crystal  space group  theory  bulk elastic modulus [GPa]
Ti3Mo2WGe2Si  Amm2  DFT-HSE06  197
In2GeI4  C2/m  DFT-PBEsol  15